Compound & Case & Method & Remark & Result \\
\hline
clean ruthenium (0001) surface & reaction [C4H12O3Si]* + Ru(tmm)(CO)3 → [C4H12O3Si]Ru(tmm)(CO)2* + CO (Ru(tmm)(CO)3 = tricarbonyl(trimethylenemethane)ruthenium) at a full inhibitor layer of butyltrihydroxysilane (bound by Si(nBu)(OH)3 → SiC4H11O3* + ½ H2; 5.1 per nm²), 1.57 nm² surface unit cell & rev-vdW-DF2//r²SCAN+rVV10 & not checked against measurements; from a constrained structure, not a true saddle & E$_{TS}$ relative to the separated reactants 4.63 eV; E$_a$ from the adsorbed state 4.96 eV \\
amorphous SiO$_2$ surface with an OH density of 4.1 nm⁻² & reaction O-H* + TiBr4 → O-TiBr3* + HBr at a full inhibitor layer of (dimethylamino)trimethylsilane (bound by SiMe3(NMe2) + H* → SiC3H9* + C2H7N; 2.8 per nm²), 1.45 nm² surface unit cell & rev-vdW-DF2//r²SCAN+rVV10 & not checked against measurements; one patch of a glass that a learned potential made; the slab has a lower form & E$_{TS}$ relative to the separated reactants 1.85 eV; E$_a$ from the adsorbed state 2.26 eV; ΔE$_{TS}$ = E$_{TS}$(with inhibitor) − E$_{TS}$(without inhibitor), best site on each surface 1.95 eV; final-state energy with products adsorbed, relative to reactants at infinite separation 0.83 eV; energy of the separated products relative to the separated reactants 1.09 eV \\
amorphous HfO2 with 6.7 F per nm² & reaction MoCl5 → MoCl4* + Cl*, 1.19 nm² cell & ωB97M-V//r²SCAN+rVV10 & r2SCAN+rVV10 missed its lab check on barriers; a lower path may exist; one patch of a glass that a learned potential made; the slab has a lower form & E$_{TS}$ relative to the separated reactants -1.93 eV \\
clean TiN (100) facet & reaction [C5H9O2]* + Mo(CO)6 → [C5H9O2]Mo(CO)5* + CO at a full inhibitor layer of pivalic acid (bound by tBuCOOH → C5H9O2* + ½ H2; 3.9 per nm²), 1.78 nm² surface unit cell & r²SCAN+rVV10 & not checked against measurements; from a constrained structure, not a true saddle; the reference layer relaxed to a lower form & E$_{TS}$ relative to the separated reactants 5.02 eV \\